[r2SCAN meta-GGA] scandium cobalt silicide Sc2Co2Si (Immm, #71), (1 0 0) face, 3.8 Å film: surface energy per unit area = 1.8 J m⁻²
[r2SCAN meta-GGA] Rh-Ni-Al compound Rh3NiAl2 (P4/mmm, #123): net spin moment = 0.3 μB per atom
[DFT-LDA] Ti-Ni-Zn compound Ti4NiZn (P4/mmm, #123), (1 1 0) face, 4.2 Å film: density of electronic states g(E) within roughly 0.2 eV on either side of the Fermi level = 1.439 states/eV per atom
[HSE06 hybrid DFT] Hg3S2Se (Cc, #9), Ga-for-Hg substitution (site 1 of 3), 1 in 18: calculated E_LUMO − E_HOMO = 0.000 eV
[GGA-PBEsol] KCrS2 (P-3m1): net spin moment = 0.8 μB per atom
[MACE-MPA-0 (machine-learned potential)] indium telluride In3Te4 (R-3m, #166), Sb-for-In substitution (site 1 of 2), 1 in 12 (remark: doubtful: it includes the strain energy of another functional's geometry): substitution energy E_sub = 0.5 eV
[HISS+SOC] LiAuC2 (P-6m2), (11-20) surface, 5.6 Å film (remark: doubtful: it includes the strain energy of another functional's geometry): surface energy per unit area = 0.3 J m⁻²
[optB88-vdW] yttrium iridium telluride Y4IrTe3 (Cmmm, #65), Lu-for-Y substitution (next to 2 Ir and 4 Te), 1 in 16 (remark: doubtful: it includes the strain energy of another functional's geometry): substitution energy E_sub = 0.3 eV
[HSE06 hybrid DFT] Ti4C3O (Cmmm): density of electronic states g(E) within roughly 0.4 eV on either side of the Fermi level = 0.241 states/eV per atom
[GGA-PBEsol] Mg6Se2STe3 (P31m, #157): v_t (polycrystal) = 1.945 km/s, Debye temperature from elastic constants = 212.5 K
[PET-OMAD-S (machine-learned potential)] BaPt2AsSb (P21/m, #11), (1 0 0) face, 9.4 Å film: surface energy per unit area = 0.6 J m⁻²
[HSE06 hybrid DFT] Y3PAs2 (C2/m, #12): density of electronic states g(E) within roughly 0.4 eV on either side of the Fermi level = 0.068 states/eV per atom
[HSE06 hybrid DFT] Ti2AlN (P63/mmc), Co substituting for Ti, 1 in 16: density of electronic states g(E) within roughly 0.4 eV on either side of the Fermi level = 0.283 states/eV per atom, spin polarisation near the Fermi level = 2.06 %, M_tot per cell = 2.362 Bohr magnetons, maximum local spin moment = 1.949 Bohr magnetons
[HSE06 hybrid DFT] MoSi2-type Ti2Pd (I4/mmm, #139), (1 0 1) face, 11.8 Å film: density of electronic states g(E) within roughly 0.2 eV on either side of the Fermi level = 0.645 states/eV per atom
[GGA-PBEsol] yttrium scandium aluminum nitride YScAl2N4 (R3m, #160): average volume per atom = 11 Å³/atom
[GGA-PBEsol] Nb-Mn-Pt compound Nb2Mn3Pt (R-3m, #166), neutral Mn on the Nb site, 24-atom cell, from the pure elements: formation energy E_f = 1.1 eV